Simulation summary

Calculations on an MIM capacitor of t-phase (P42/nmc) Hf0.5Zr0.5O2 (100) with its N-terminated TiN(111) top and bottom electrodes shorted (8 cation planes thick, ordered alloy, clamped to the polar phase's lattice, pseudocubic indices, fourfold axis in the plane along the polar phase's long axis, rock-salt TiN strained to fit the film, abrupt single-domain model) with r²SCAN+rVV10 (remark: not checked against measurements; the film didn't stay uniform, so its phase and any polarization are only the starting ones; an electrode reconstructed; an electrode reconstructed in the reference capacitor) yield an energy relative to the same capacitor with a polar film of 73 meV per formula unit.